Simulation summary

formula & space group & case & lab value & method & remark & result \\
\hline
NaBaCdP & P4/nmm, No. 129 & - & - & r²SCAN & - & volume 29.2 Å³/atom \\
TiNiCo$_{6}$ & P4/mmm, No. 123 & P4/mmm configuration, 33% heteroatomic pairs & - & SevenNet-0 (machine-learned potential) & - & volume 11.3 Å³/atom \\
BaNa$_{4}$Y$_{4}$ & I4/mmm, No. 139 & - & - & GGA-PBEsol & without LO-TO splitting & highest zone-center phonon 154 cm-1 \\
PbCdSe$_{2}$ & I$\bar{4}$2d, No. 122 & - & - & SOGGA & - & calculated smallest direct gap 1.454 eV \\
MoN & Pm$\bar{3}$m, No. 221 & - & - & HSE & - & density of states within about 0.2 eV of the Fermi level 0.272 states/eV per atom \\
rock-salt InN & - & - & InN (wurtzite, P63mc): formation enthalpy = -21 kJ/mol, or -0.109 eV/atom (298 K) & LDA & doubtful: it includes the strain energy of another functional's geometry & formation energy 0.00 eV/atom \\
Cr$_{3}$B$_{2}$ & P4/mbm, No. 127 & - & - & TM & - & density of states within about 0.2 eV of the Fermi level 0.743 states/eV per atom \\
WMoRuCo$_{5}$ & C2, No. 5 & - & - & r²SCAN & - & density 11.96 g/cm³; mean distance to the nearest neighbour 2.497 Å; lattice constant a 9.676 Å; lattice constant b 8.904 Å; lattice constant c 6.572 Å; β of the conventional cell 96.54 ° \\
Ti$_{3}$Co$_{5}$Al$_{2}$ & P4/mmm, No. 123 & under biaxial strain of -1.2% in the (001) plane & - & GGA-PBEsol & - & volume 12.0 Å³/atom \\
RuRh$_{2}$In$_{3}$ & I4/mmm, No. 139 & I4/mmm configuration, 56% heteroatomic pairs & - & GGA-PBEsol & - & volume 16.2 Å³/atom \\
ZrSc$_{5}$Ru$_{8}$In$_{2}$ & P2/m, No. 10 & - & - & N12 & - & volume 16.1 Å³/atom \\
Mo5Al2C3 & R-3m & - & - & r²SCAN & - & density of states within about 0.2 eV of the Fermi level 0.636 states/eV per atom \\